[ωB97M-V/SMD//B3LYP-D4 with no outer waters] [Au(C3H3N2)2]⁻(aq), linear, singlet, ligand bound by 2 ring N; ligand, in any protonation state: pyrazole: HOMO eigenvalue = -8.677 eV, LUMO energy (may be a diffuse state) = 1.357 eV, ΔG_solv (implicit solvent) = -202.2 kJ/mol, magnitude of the dipole moment with the center of mass as origin = 3.84 D
[rev-vdW-DF2] CHCHCHCHCH(ads) → CHCHCHCHC(ads) + H(ads) on RuAl(110) with mixed Al/Ru termination: d(C–H) at the transition state for the bond being cleaved = 1.44 angstrom, magnitude of the imaginary vibrational wavenumber at the saddle point, slab kept rigid = 543 1/cm, net Bader charge of the adsorbate at the transition state = -1.24 e, change in forward activation energy on including zero-point energy = -0.11 eV
[HISS] C_i near the SiO2/4H-SiC(1-100) interface, 1.0 Å into the amorphous SiO2 from interface 2, bonded to 1 C + 3 Si at charge +2, bonded to 1 C + 2 Si at charge -2 (remark: one site in one model; a metastable level in HSE06; includes a wider rearrangement of the stack; the defect moves or rebonds away from this site; not converged with the cell's size; the same calculation in HSE06 missed its lab check): E(+1/0) − E_V in terms of the 4H-SiC valence band edge = 0.42 eV
[harmonic transition-state theory on rev-vdW-DF2] dissociation of adsorbed HCOOH to adsorbed HCO and OH on the Mo(110) surface with CO preadsorbed at a coverage of 7.1 nm⁻², 1.12 nm² cell (remark: this method missed its lab check on clean surfaces' barriers; any barrier to entering the layer is left out): log10 of the reactive sticking coefficient at 300 °C, neglecting site blocking by the layer = 0.0